Calculations on the reaction of the HF2⁻ anion with Si(OH)F2–OSi(OH)3 (model compound for SiO2) that cleaves the Si–O linkage in water (3 further explicit waters, etchant at 1 mol/L, associative path) with r²SCAN-D4/SMD//B3LYP-D4 (remark: this method missed its lab check; the change with temperature is unreliable) yield a log10 of the Eyring rate per bond in s⁻¹ (80 °C, 1 mol/L of etchant) of 6.0.
Calculations on hydrolytic cleavage of the silicon–oxygen bond of the SiO2 model compound SiF3-OSiH3 facilitated by aqueous HF (3 further explicit waters, etchant at 1 mol/L, associative path) with r²SCAN-D4/SMD//B3LYP-D4 (remark: this method missed its lab check; the change with temperature is unreliable) yield a log10 of the Eyring rate per bond in s⁻¹ (80 °C, 1 mol/L of etchant) of 5.7.
Calculations on the H3O⁺-promoted hydrolysis of the Si–N bond of the Si3N4 model cluster Si(NHSiH3)2(OH)-NHSiH3 in water (3 further explicit waters, etchant at 1 mol/L, associative path) with PBE0-D3(BJ)/SMD//B3LYP-D4 (remark: this method missed its lab check; the change with temperature is unreliable; ωB97M-V's Si-N barriers are far below those from measured etch rates) yield a log10 of the Eyring rate per bond in s⁻¹ (80 °C, 1 mol/L of etchant) of 3.2 and a log10 of the Eyring rate per bond in s⁻¹ (160 °C, 1 mol/L of etchant) of 3.2.
With LC-ωPBE-D3(BJ)/SMD//B3LYP-D4, we obtain for the aqueous cleavage of the Si-Si bond of Si(OH)-Si under the dimer of a nine-atom cage cut from Si(100) and capped with H (a cluster model of silicon) by water (3 further explicit waters, in pure water, direct path with no adduct) (remark: this method missed its lab check; the change with temperature is unreliable) a log10 of the Eyring rate per bond in s⁻¹ (80 °C, in pure water) of -4.3 and a log10 of the Eyring rate per bond in s⁻¹ (160 °C, in pure water) of -2.7.
With PBE0-D3(BJ)/SMD//B3LYP-D4, we obtain for the aqueous Si-Si bond oxidation reaction SiH2(SiH3)-SiH3 + Cl2 (cluster model of silicon) (3 further explicit waters, etchant at 1 mol/L, one-step oxidation) (remark: this method missed its lab check; the change with temperature is unreliable) a log10 of the Eyring rate per bond in s⁻¹ (80 °C, 1 mol/L of etchant) of -1.2.
Calculations on the aqueous cleavage of the Si-N bond of Si(NH2)2(OH)-N(SiH3)2 (a cluster model of silicon nitride) by HF with H3O⁺ (3 further explicit waters, etchant at 1 mol/L, its parts already together, associative path) with r²SCAN-D4/SMD//B3LYP-D4 (remark: this method missed its lab check; the change with temperature is unreliable; probably overstates the barrier, as another protonated group would leave first; ωB97M-V's Si-N barriers are far below those from measured etch rates) yield a log10 of the Eyring rate per bond in s⁻¹ (80 °C, 1 mol/L of preassociated etchant) of 7.9.
Calculations on aqueous-phase scission of the germanium–silicon bond in GeHF2-SiH3 (a molecular model for SiGe) by the F⁻ ion (3 further explicit waters, etchant at 1 mol/L, associative path) with r²SCAN-D4/SMD//B3LYP-D4 (remark: this method missed its lab check; the change with temperature is unreliable; B3LYP-D4 and ωB97M-V disagree, so the saddle may be misplaced; ωB97M-V's barriers for Ge and SiGe are far above those from measured etch rates) yield a log10 of the Eyring rate per bond in s⁻¹ (80 °C, 1 mol/L of etchant) of -8.9.
Calculations on aqueous Si–O scission in a SiF3-OSi(OH)3 cluster used to model SiO2 (H2O as the attacking species, H2PO4⁻ as the assisting anion) (3 further explicit waters, etchant at 1 mol/L, associative path) with r²SCAN-D4/SMD//B3LYP-D4 (remark: this method missed its lab check; the change with temperature is unreliable; a lower path may exist) yield a log10 of the Eyring rate per bond in s⁻¹ (80 °C, 1 mol/L of etchant) of 5.6 and a log10 of the Eyring rate per bond in s⁻¹ (160 °C, 1 mol/L of etchant) of 7.1.
With DLPNO-CCSD(T)/CBS//B3LYP-D4 plus ωB97M-V/SMD solvation, we obtain for the cleavage of the Si–Si bond in the Si cluster model SiH(SiH3)2-SiH3 by aqueous NH2O⁻ (3 further explicit waters, etchant at 1 mol/L, associative path) (remark: this method missed its lab check; the change with temperature is unreliable) a log10 of the Eyring rate per bond in s⁻¹ (80 °C, 1 mol/L of etchant) of -0.7.
With PBE0-D3(BJ)/SMD//B3LYP-D4, we obtain for the attack of HF2⁻, accompanied by NH4⁺, that cleaves the Ga–N bond of Ga(OH)2(H2O)-NHGa(OH)2(H2O) (a molecular model of GaN) in water (3 further explicit waters, etchant at 1 mol/L, its parts already together, a path on which the metal first binds the new group) (remark: this method missed its lab check; the change with temperature is unreliable; the metal has fewer neighbors than in many solids, so may react far more easily than its film; the metal may hold too few waters; ωB97M-V's barriers on metals are below measured ones; forms with a further bridge, which can be much lower, were left out) a log10 of the Eyring rate per bond in s⁻¹ (80 °C, 1 mol/L of preassociated etchant) of 5.0.
Calculations on the reaction of H3O⁺(aq) with the AlAs model cluster AlCl2(H2O)-AsH2 that hydrolyzes the Al–As bond (3 further explicit waters, etchant at 1 mol/L, hydrolysis) with ωB97M-V/C-PCM//B3LYP-D4 (remark: this method missed its lab check; the change with temperature is unreliable; the metal has fewer neighbors than in many solids, so may react far more easily than its film; the metal may hold too few waters; ωB97M-V's barriers on metals are below measured ones) yield a log10 of the Eyring rate per bond in s⁻¹ (80 °C, 1 mol/L of etchant) of 3.8 and a log10 of the Eyring rate per bond in s⁻¹ (160 °C, 1 mol/L of etchant) of 3.6.
Calculations on the aqueous oxidation of the Si-H bond of Si(OSiH3)3-H (a cluster model of silicon's native oxide) by H2O2 with HCl (3 further explicit waters, etchant at 1 mol/L, its parts already together, multistep oxidation) with r²SCAN-D4/SMD//B3LYP-D4 (remark: this method missed its lab check; the change with temperature is unreliable) yield a log10 of the Eyring rate per bond in s⁻¹ (80 °C, 1 mol/L of preassociated etchant) of -1.4.
Calculations on Si–O bond cleavage in Si(OH)2F-OSi(OH)3 (a cluster model of SiO2) by aqueous NH2OH attacking through its O atom (3 further explicit waters, etchant at 1 mol/L, associative path) with PBE0-D3(BJ)/SMD//B3LYP-D4 (remark: this method missed its lab check; the change with temperature is unreliable) yield a log10 of the Eyring rate per bond in s⁻¹ (80 °C, 1 mol/L of etchant) of 0.3.
Calculations on water attack facilitated by HF(aq) on the SiN_x model cluster Si(NH2)3-NHSiH3 with rupture of the Si–N bond (3 further explicit waters, etchant at 1 mol/L, associative path) with LC-ωPBE-D3(BJ)/SMD//B3LYP-D4 (remark: this method missed its lab check; the change with temperature is unreliable; ωB97M-V's Si-N barriers are far below those from measured etch rates) yield a log10 of the Eyring rate per bond in s⁻¹ (80 °C, 1 mol/L of etchant) of 7.6.
With ωB97M-V/C-PCM//B3LYP-D4, we obtain for the aqueous cleavage of the Si-O bond of Si(CH2NH2)(OH)2-OSiH3 (a cluster model of a low-k film or a silane's monolayer) by HF (3 further explicit waters, etchant at 1 mol/L, associative path) (remark: this method missed its lab check; the change with temperature is unreliable) a log10 of the Eyring rate per bond in s⁻¹ (80 °C, 1 mol/L of etchant) of 5.7.
Calculations on the aqueous cleavage of the Al-O bond of Al(OH)F(H2O)-OAl(OH)2(H2O) (a cluster model of Al2O3) by HCl (3 further explicit waters, etchant at 1 mol/L, its parts already together, a path on which the metal first binds the new group) with LC-ωPBE-D3(BJ)/SMD//B3LYP-D4 (remark: this method missed its lab check; the change with temperature is unreliable; the metal has fewer neighbors than in many solids, so may react far more easily than its film; the metal may hold too few waters; ωB97M-V's barriers on metals are below measured ones; forms with a further bridge, which can be much lower, were left out) yield a log10 of the Eyring rate per bond in s⁻¹ (80 °C, 1 mol/L of preassociated etchant) of 2.3.